PBEsol run on In₄BP₅ in I4̄m2, No. 119 finished: calculated smallest direct gap = 0.170 eV
PBEsol run on Sc₂SbTe in R3̄m, No. 166 finished: lowest optical phonon at the zone centre (negative if imaginary) = 119.8 cm⁻¹